Computed values

SrSi2O5 (Cmce, orthorhombic) was studied in DFT-r2SCAN, where its distance between the nearest silicon and oxygen atoms equals 1.60 Å and its distance between the nearest strontium and oxygen atoms equals 2.63 Å.

Within DFT-r2SCAN, NiTiP (Pnma, orthorhombic) is found to have a distance between the nearest nickel and phosphorus atoms of 2.25 Å and a distance between the nearest titanium and phosphorus atoms of 2.53 Å.

Within DFT-r2SCAN, ZrNbO4 (I41md) is found to have a distance between the nearest niobium and oxygen atoms of 2.02 Å and a distance between the nearest zirconium and oxygen atoms of 2.07 Å.

Within DFT-r2SCAN, MoTa4C4 (I4/m, tetragonal) is found to have a distance between the nearest tantalum and carbon atoms of 2.13 Å and a distance between the nearest molybdenum and carbon atoms of 2.19 Å.

Within r2SCAN+rVV10, Sc2LiI6 (P-1, triclinic) is found to have a distance between the nearest scandium and iodine atoms of 2.80 Å and a distance between the nearest lithium and iodine atoms of 2.93 Å.

Within DFT-r2SCAN, La2Zn2O5 (Pnma) is found to have a distance between the nearest zinc and oxygen atoms of 1.93 Å and a distance between the nearest lanthanum and oxygen atoms of 2.38 Å.

SrSn2P2 (R-3m) was studied in r2SCAN+rVV10, where its distance between the nearest tin and phosphorus atoms equals 2.71 Å and its distance between the nearest strontium and phosphorus atoms equals 3.07 Å.

Within r2SCAN+rVV10, AuYTe2 (R3m, rhombohedral) is found to have a distance between the nearest gold and tellurium atoms of 2.76 Å and a distance between the nearest yttrium and gold atoms of 3.00 Å.

Within DFT-r2SCAN, GaAgO2 (Pna2_1, orthorhombic) is found to have a distance between the nearest gallium and oxygen atoms of 1.84 Å and a distance between the nearest silver and oxygen atoms of 2.32 Å.

tetragonal spinel Mn2CuO4 was studied in DFT-r2SCAN, where its distance between the nearest manganese and oxygen atoms equals 1.91 Å and its distance between the nearest copper and oxygen atoms equals 1.99 Å.

Within DFT-r2SCAN, Ag5LaBa2S6 (C2/m, monoclinic) is found to have a distance between the nearest silver and sulfur atoms of 2.40 Å, a distance between the nearest lanthanum and sulfur atoms of 2.89 Å and a distance between the nearest barium and sulfur atoms of 3.19 Å.

TmCaLiF6 (P4_2nm, tetragonal) was studied in DFT-r2SCAN, where its distance between the nearest lithium and fluorine atoms equals 2.10 Å, its distance between the nearest thulium and fluorine atoms equals 2.13 Å and its distance between the nearest calcium and fluorine atoms equals 2.22 Å.

V2O5 (P2_1/c, monoclinic) was studied in r2SCAN+rVV10, where its distance between the nearest vanadium and oxygen atoms equals 1.60 Å.

Within r2SCAN+rVV10, 1T-TiSeS is found to have a distance between the nearest titanium and sulfur atoms of 2.41 Å and a distance between the nearest titanium and selenium atoms of 2.56 Å.

Within r2SCAN+rVV10, SrTeO3·H2O (P2_1/c, monoclinic) is found to have a distance between the nearest hydrogen and oxygen atoms of 0.99 Å, a distance between the nearest tellurium and oxygen atoms of 1.87 Å and a distance between the nearest strontium and oxygen atoms of 2.50 Å.

GaV2O6 (Cm) was studied in r2SCAN+U, where its distance between the nearest vanadium and oxygen atoms equals 1.66 Å and its distance between the nearest gallium and oxygen atoms equals 1.88 Å.

ReCl3 (R-3m) was studied in r2SCAN+rVV10, where its distance between the nearest rhenium and chlorine atoms equals 2.25 Å.

Mg4TeSe3 (R3m, rhombohedral) was studied in r2SCAN+rVV10, where its distance between the nearest magnesium and selenium atoms equals 2.57 Å and its distance between the nearest magnesium and tellurium atoms equals 2.72 Å.

Within r2SCAN+rVV10, Cs3AsS4 (Pnma) is found to have a distance between the nearest arsenic and sulfur atoms of 2.17 Å and a distance between the nearest cesium and sulfur atoms of 3.41 Å.

Within r2SCAN+rVV10, C2H5CuO4P (P2_1/c, monoclinic) is found to have a distance between the nearest hydrogen and oxygen atoms of 0.99 Å, a distance between the nearest hydrogen and carbon atoms of 1.09 Å, a distance between the nearest phosphorus and oxygen atoms of 1.54 Å and a distance between the nearest copper and oxygen atoms of 1.93 Å.

Within r2SCAN+rVV10, SiPF (R3m, rhombohedral) is found to have a distance between the nearest silicon and fluorine atoms of 1.60 Å and a distance between the nearest silicon and phosphorus atoms of 2.24 Å.

InGeSe (R-3m) was studied in r2SCAN+rVV10, where its nearest-neighbour Ge–Ge distance equals 2.46 Å, its distance between the nearest indium and germanium atoms equals 2.62 Å and its distance between the nearest indium and selenium atoms equals 2.64 Å.

Ge3O4 (P4_2/mbc, tetragonal) was studied in DFT-r2SCAN, where its distance between the nearest germanium and oxygen atoms equals 1.90 Å.

Ga2Ca3N4 (C2/c, monoclinic) was studied in DFT-r2SCAN, where its distance between the nearest gallium and nitrogen atoms equals 1.95 Å and its distance between the nearest calcium and nitrogen atoms equals 2.40 Å.

Within r2SCAN+rVV10, cristobalite-like GeSe2 (I-42d, tetragonal) is found to have a distance between the nearest germanium and selenium atoms of 2.37 Å.

Al2Ti5C3 MAX phase was studied in DFT-r2SCAN, where its distance between the nearest titanium and carbon atoms equals 2.07 Å and its distance between the nearest titanium and aluminum atoms equals 2.88 Å.

Within DFT-r2SCAN, CuZrF6 (P-1) is found to have a distance between the nearest copper and fluorine atoms of 1.92 Å and a distance between the nearest zirconium and fluorine atoms of 1.98 Å.

Within DFT-r2SCAN, SrBi2Ta2O9 (Aea2) is found to have a distance between the nearest tantalum and oxygen atoms of 1.89 Å, a distance between the nearest bismuth and oxygen atoms of 2.16 Å and a distance between the nearest strontium and oxygen atoms of 2.66 Å.

RuTlO3 (R-3, rhombohedral) was studied in r2SCAN+rVV10, where its distance between the nearest ruthenium and oxygen atoms equals 1.94 Å and its distance between the nearest thallium and oxygen atoms equals 2.47 Å.

Within DFT-r2SCAN, 2-MnP4 is found to have a nearest-neighbour P–P distance of 2.18 Å and a distance between the nearest manganese and phosphorus atoms of 2.22 Å.

Within DFT-r2SCAN, Sc4AsS2 (Cmcm, orthorhombic) is found to have a distance between the nearest scandium and sulfur atoms of 2.48 Å and a distance between the nearest scandium and arsenic atoms of 2.69 Å.

Ag2MgGeSe4 (I-4) was studied in r2SCAN+rVV10, where its distance between the nearest germanium and selenium atoms equals 2.37 Å, its distance between the nearest magnesium and selenium atoms equals 2.56 Å and its distance between the nearest silver and selenium atoms equals 2.62 Å.